First-principles data

* SrAg₂SiSe₄ [I222, orthorhombic]: HSE06 electronic permittivity 6.46, refractive index 2.54, birefringence 0.253, reflectance below the gap 0.189, electronic polarisability 30.3 Å³ per formula unit
* CsVHP₃O₁₀ [C2/c, monoclinic]: HSE06 electronic permittivity 2.57, refractive index 1.60, birefringence 0.051, reflectance below the gap 0.054, electronic polarisability 18.5 Å³ per formula unit